Calculated properties

- rhombohedral Al4C3 [R-3m]: r2SCAN+rVV10 r2SCAN Boltzmann-transport lattice thermal conductivity κ_l along the best-conducting direction at 300 K 29.52 W m-1 K-1